Q: What does HSEsol give for ZrVN₂ (P4/mmm, No. 123)?
A: The calculated band gap is 0.0 eV.

Task: estimate the DFT-HSE06 result for substitutional Ta on the Nb site (TaNb) (site 1 of 2) in ZrNb₂MoS₈ (P3m1, No. 156) (1 in every 6 substituted) (remark: doubtful).
Answer: net spin moment of the cell 5.485 μB

Q: What does DFT-r2SCAN give for substitutional Zr on the Sc site (ZrSc) in Sc₃RhGa₃Si₂ (P31m, No. 157) (1 in every 9 substituted)?
A: The substitution energy is 0.3 eV.

Task: estimate the DFT-HSE06 result for Ba₄Hg₂AsP₃ (Cm, No. 8).
Answer: volume 31 Å³/atom

Task: estimate the DFT-HSE06 result for Sc₆PtSe₅ (C2/m, No. 12) (remark: doubtful: it includes the strain energy of another functional's geometry).
Answer: energy of formation -1.7 eV/atom

Q: What does SCAN+rVV10 give for BaAgBiSe₃ (010) (P2₁/m, No. 11) (film thickness 6.4 Å) (remark: doubtful: it includes the strain energy of another functional's geometry)?
A: The surface energy is 0.7 J/m2.

Task: estimate the DFT-r2SCAN result for a neutral interstitial Li atom (Liᵢ) in H₂MnAsO₅ (C2/c, No. 15) (36-site supercell) (remark: not the ground state).
Answer: net spin moment of the cell 17 μB and largest spin moment on one atom 4.144 μB

Task: estimate the N12 result for InAl₂P₃ (010) (Cc, No. 9) (film thickness 11.9 Å).
Answer: electron affinity 3.8 eV

Task: estimate the DFT-PBEsol result for substitutional Re on the Nb site (ReNb) in A15 Nb₃Si (1 in every 24 substituted).
Answer: density of states within about 0.4 eV of the Fermi level 0.985 states/eV per atom

Task: estimate the DFT-r2SCAN result for a neutral vacancy on the Pb sublattice (VPb) (site 2 of 4) in Pb₇S₅Se₂ (P-1, No. 2) (28-site supercell).
Answer: mean outward shift of the defect site's first shell of neighbours 0.131 Å and largest shift of a host atom 0.161 Å

Q: What does DFT-PBEsol give for Mo substituting for In in CuInTe2 (I-42d) (1 in 8)?
A: The calculated gap between filled and empty levels is 0.000 eV.

Q: What does DFT-HSE06 give for In5Ga2P3Sb4 (Cm)?
A: The calculated gap between filled and empty levels is 0.086 eV.

Q: What does r2SCAN+D3(BJ)-ATM give for Ca2ScOsO6 (P21/c) (remark: not the ground state; doubtful: it includes the strain energy of another functional's geometry)?
A: The energy of formation is -2.8 eV/atom.

Task: estimate the DFT-r2SCAN result for Ag substituting for Ta in NiTa2O6 (P42/mnm) (12.5% Ag).
Answer: net spin moment of the cell 7.999 μB and largest spin moment on one atom 1.731 μB

Task: estimate the DFT-r2SCAN result for substitutional Si on the Al site (SiAl) in MgAu₄Zn₂Al (R-3m, No. 166) (1 in every 4 substituted).
Answer: substitution energy 1.7 eV

Task: estimate the DFT-r2SCAN result for gamma-MoNi₃ (001) (film thickness 13.2 Å).
Answer: surface energy 2.9 J/m2

Q: What does DFT-HSE06 give for Ta₄PtNi (101) (P4/mcc, No. 124) (film thickness 3.9 Å) (remark: doubtful: it includes the strain energy of another functional's geometry)?
A: The surface energy is 2.8 J/m2.

Q: What does DFT-r2SCAN give for LaNiBi (110) (F-43m, No. 216) (film thickness 7.0 Å)?
A: The electron affinity is 3.5 eV.

Q: What does DFT-HSE06 give for substitutional Si on the Al site (SiAl) (site 2 of 5) in In₂Al₅As₇ (Cm, No. 8) (1 in every 15 substituted) (remark: doubtful: it includes the strain energy of another functional's geometry)?
A: The substitution energy is 2.4 eV.

Q: What does DFT-r2SCAN give for substitutional Mo on the vanadium site (Mo_V) in TaVO₅ (Pnma, No. 62) (1 in every 4 substituted)?
A: The lattice constant a is 12.01 Å, the lattice constant b is 5.582 Å, the lattice constant c is 7.028 Å, the mean distance from the doped site to its 4 nearest neighbours is 1.763 Å and the change in volume per atom is 1.789 %.

Task: estimate the DFT-r2SCAN result for Hf₃Ti₂C₂N₃ (R-3m, No. 166).
Answer: lattice constant a 3.162 Å and lattice constant c 38.56 Å

Task: estimate the WC result for a (110) film of LaYRuCu (thickness ≈ 7 Å, Au substituted for the outermost Cu).
Answer: work function 3.3 eV

Task: estimate the r2SCAN+SOC result for Sr₈RhAu₂ (010) (C2/m, No. 12) (film thickness 9.6 Å).
Answer: surface energy 0.4 J/m2

Task: estimate the DFT-PBEsol result for Cu3Au-type HfIr₃.
Answer: Poisson's ratio (Hill average) 0.271, longitudinal speed of sound in a polycrystal 5.076 km/s, transverse speed of sound in a polycrystal 2.847 km/s and elastic Debye temperature 381.9 K